Calculated properties

InGaZnO4 (amorphous, quench rate = 270 K/ps), O atom (bonded to 3 In and 1 Ga; 2.91 Å from the defect) at an O vacancy holding one H (charge -1; as H on metal; the missing O was bonded to 2 In and 1 Ga; nearest metals Zn at 1.7 Å, In at 2.0 Å, In at 2.5 Å, Zn at 3.0 Å and Ga at 3.5 Å) | LAK on r²SCAN geometries (remark: such values missed their lab check; a learned potential made the glass; it may ionize in a larger cell; metals trap two of the electrons, and in HSE06 such forms are almost never as stable as charge +1) | NQCC C_Q for ¹⁷O: 1.88 MHz
amorphous In-Ga-O with In:Ga = 3:1, O atom (bonded to 1 In and 2 Ga; 2.76 Å from the defect) at interstitial H (charge -1; as a hydroxyl; nearest metals Ga at 2.5 Å, Ga at 2.5 Å, In at 2.5 Å, In at 2.6 Å and In at 2.7 Å) | LAK on r²SCAN geometries (remark: such values missed their lab check; a learned potential made the glass; metals trap two of the electrons, and in HSE06 such forms are almost never as stable as charge +1) | NQCC C_Q for ¹⁷O: 5.40 MHz
a-InGaZnO (In:Ga:Zn = 4:2:3), O atom (bonded to 2 In and 2 Zn at 1.91 to 2.26 Å), quenched structure 5, no defects | HSE06 on r²SCAN geometries (remark: such values missed their lab check; a learned potential made the glass) | NQCC C_Q for ¹⁷O: 2.09 MHz
a-InGaZnO (In:Ga:Zn = 2:1:1), O atom (bonded to 2 In and 1 Zn; to 2 In, 1 Ga and 1 Zn without the defect; 2.59 Å from the defect) at interstitial H (charge +1; as a hydroxyl; nearest metals Ga at 2.5 Å, In at 2.7 Å, In at 3.0 Å, In at 3.3 Å and Zn at 3.5 Å) | HSE06 on r²SCAN geometries (remark: such values missed their lab check; a learned potential made the glass) | NQCC C_Q for ¹⁷O: 4.16 MHz